First-principles data

| Compound | Theory | Shortest interatomic distance to Ir at the equilibrium adsorption site (lowest in energy) [angstrom] | Adsorption height at the most stable site, measured from the clean surface's topmost atom [angstrom] | Bader charge at the preferred adsorption site [e] | Magnitude of the adatom's Hirshfeld magnetic moment (spin only) at the lowest-energy site [Bohr magnetons] | Energy in the hcp hollow less that in the fcc hollow [eV] |
|---|---|---|---|---|---|---|
| isolated Pt adatom on strained Ir(111) (in-plane εxx = εyy = −3%) | r2SCAN+rVV10 | 2.56 | 2.08 | -0.13 | 0.00 | 0.090 |